Simulation summary

hexagonal AlV3N4 (P6_3/mmc)
functional: r2SCAN
magnetic moment per atom: 0.00 Bohr magnetons per atom

orthorhombic CaPdZn (Pnma)
functional: r2SCAN
formation enthalpy: -0.64 eV/atom

Cs4H2Te (Cmmm)
functional: r2SCAN+rVV10
magnetic moment per atom: 0.00 Bohr magnetons per atom

MoGe3P5 (P-3m1)
functional: r2SCAN+rVV10
cell volume per atom: 20.1 Å^3/atom